DFT results

Within r2SCAN with semicore states, a Zn atom (bonded to 4 O at 1.96 to 2.06 Å) in indium zinc oxide (amorphous, 1 In per 5 Zn) (defect-free, melt-quenched sample 6) (remark: such values missed their lab check; a learned potential made the glass) is found to have a ⁶⁷Zn NQCC (C_Q) of 21.0 MHz.

The reaction O-H* + TiCl4 → O-TiCl3* + HCl (first ligand exchange) on hydroxylated monoclinic-phase ZrO2(-111) at 2.3 terminal OH, 2.3 bridging OH and 2.3 H2O per nm² (A_cell = 1.33 nm²) was studied in RPBE//r2SCAN+rVV10 (remark: r2SCAN+rVV10 missed its lab check on barriers; a lower path may exist; other bonds change too), where its E_act (adsorbed reactants → TS) equals 0.55 eV, its energy of the transition state with respect to the infinitely separated reactants equals 0.69 eV, its activation energy of the back reaction from an intermediate equals 0.76 eV and its effective barrier with desorption included (largest climb from any state to a later one along the reaction path) equals 0.69 eV.

HF-mediated Sn–O bond scission in the SnO2 model cluster Sn(OH)3-OSn(OH)3 in water (1 further explicit water, etchant at 1 mol/L, an alternative to the lowest path found, a path on which the metal first binds the new group) was studied in LC-ωPBE-D3(BJ)/SMD//B3LYP-D4 (remark: this method missed its lab check; the metal has fewer neighbors than in many solids, so may react far more easily than its film; the metal may hold too few waters; ωB97M-V's barriers on metals are below measured ones; forms with a further bridge, which can be much lower, were left out), where its overall free-energy barrier ΔG‡ (25 °C, largest climb from the reactants or any earlier minimum) equals 54.4 kJ mol⁻¹.

H transfer to the surface (Si2H6* → SiH3SiH2* + H*) on the Si-terminated (112) slab of tetragonal WSi2 with a preadsorbed F layer of 16.9 atoms nm⁻² (slab cell with a surface area of 1.24 nm²) was studied in harmonic transition-state theory on RPBE//rev-vdW-DF2 (remark: the surface itself rearranges; the layer rearranges into a lower form than its reference; the layer has a lower arrangement that the search missed; counts from the reactant's rearranged layer; the top may be too high, as its layer is in a higher form than the reactant's; may include a further rebuilding of the surface; the reactant is unbound in this method, so this means little), where its log10 of the forward rate coefficient in s⁻¹ at 200 °C equals -11.5, its log10 of the forward rate coefficient in s⁻¹ at 300 °C equals -7.5 and its log10 of the forward rate coefficient in s⁻¹ at 400 °C equals -4.6.

V_O near the a-SiO2/a-InGaZnO4 interface (6.4 Å into the a-InGaZnO4 from interface 1) was studied in r²SCAN (remark: one site in one model; one charge is only metastable; the defect moves or rebonds away from this site; a lower structure may be missing; the same calculation in HSE06 missed its lab check), where its thermodynamic transition level ε(+2/+1) relative to the valence band maximum of amorphous InGaZnO4 equals 3.12 eV.

a shorted capacitor of polar (Pca21) Hf0.5Zr0.5O2 (001) between Mo(110) electrodes (8 cation planes thick, ordered alloy, bcc Mo strained to fit the film, abrupt single-domain model, polarization counted from cubic fluorite, with Hf in place of all the outermost cations at its top interface, at the bottom electrode) was studied in TASK on r2SCAN+rVV10 geometries (remark: the same calculation in r2SCAN+rVV10 missed its lab check; includes any change in the interface's bonding), where its Δφ_Bn on switching P from pointing toward the electrode to pointing away from it equals -0.06 eV.

Within optB88-vdW//rev-vdW-DF2, the reaction AlF2* → AlF* + F* on Pt(111) (remark: this method puts whole depositions too far uphill) is found to have a ΔE of reaction with adsorbates at infinite separation of 1.51 eV.

Within PBEsol ΔSCF on HSE06 geometries, a Si atom (bonded to 1 H at 1.48 Å and 3 O at 1.58 to 1.66 Å; bonded to the added H; 0.2 Å into the amorphous Al2O3 from the interface) at an O vacancy with added 2 H (charge 0; 0.8 Å into the amorphous Al2O3 from the interface) in a stack of all-amorphous Al2O3-on-SiO2 stack (remark: atoms' shifts narrowly missed their lab check; one small model of the interface; the frozen core made Si's shifts 12% too large in test molecules; includes this model's interface dipole) is found to have a ΔE_B(Si 2p) referenced to the average line position inside the a-SiO2 layer without the defect of -0.63 eV, an initial-state Si 2p CLS vs. the mean line of the defect-free a-SiO2 interior of -0.25 eV and a screening contribution to the Si 2p binding-energy shift with respect to the average inside the a-SiO2 without the defect of -0.38 eV.

Within RPBE on rescaled r2SCAN geometries, a free-standing 1.42 nm thick (001) film of Os2Al3 (I4/mmm) (10 atomic layers, both faces Al-terminated and cut 1.26 Å above the next Os layer) (remark: this method missed its lab check on elements' work functions) is found to have an electron work function of 3.18 eV.

Within GGA-PBEsol, the band of the O-H stretch of OH bonded to Hf (the 3rd highest in wavenumber of 3 such; one mode per cell) at the reacting site before the step Hf-O-H* + ZnEt2 → Hf-O-ZnEt* + C2H6 (earlier: HfCl4 binds at O-H and loses Cl as HCl, then H2O replaces the grafted group's Cl with OH, releasing HCl (three times)) on α-cristobalite SiO2(101) with 4.9 single silanols per nm² (1.6 nm² cell) (remark: such values missed their lab check in r2SCAN+rVV10) is found to have a harmonic frequency of 3709 1/cm.

polar orthorhombic (Pca21) ZrO2 with N on 1.56% of the anion sites and Cl on 1.56% of the anion sites (stress-free, Zr32O62NCl cell, uniform polarization reversal with oxygen crossing the cation planes, through Pbcm) was studied in HSE06 on r2SCAN+rVV10 geometries, where its theoretical E_gap (at the transition state) equals 5.1 eV.

Within r²SCAN, an O atom (bonded to 4 Zn; 3.01 Å from the defect) at interstitial H (charge -1; as a hydroxyl; nearest metals Zn at 2.2 Å, Zn at 2.3 Å, Zn at 2.3 Å, Zn at 2.4 Å and Zn at 2.5 Å) in amorphous Ga-Zn oxide (Ga:Zn = 1:5) (remark: not checked against measurements; a learned potential made the glass; it may ionize in a larger cell; metals trap two of the electrons, and in HSE06 such forms are almost never as stable as charge +1; without the cell's charged background, about 0.2 eV higher per unit of positive charge; with the core hole its sign may differ) is found to have an initial-state O 1s core-level binding energy shift relative to the O average in the defect-free film of 0.07 eV and a defect-induced initial-state shift in the O 1s binding energy of the same atom of 0.67 eV.